First-principles data

Compound	Space group	Theory	Remark	Mean electron mass [electron masses]
ordered YAl₀.₂₅Ga₀.₇₅O₃	P1̄	DFT-PBEsol	-	0.49
Cd₃In₃P₃SeS₂	Cm	DFT (LDA)	-	0.05
Zn₂HgS₃	I2₁2₁2₁	DFT-PBEsol	doubtful: the gap is so narrow that the bands may be inverted	0.10
Lu₄Se₃O₄	Amm2	DFT-r2SCAN	-	0.13
ordered RbNaSe₀.₅Te₀.₅	P4mm	DFT-r2SCAN	-	0.26
ordered Cd₀.₂Zn₀.₈S₀.₈Te₀.₂	R3m	AM05	-	0.14
ScCuSnS₃	P2₁/m	DFT-r2SCAN	-	0.63
CaZn₂S₂Te	P3m1	mBEEF	-	0.22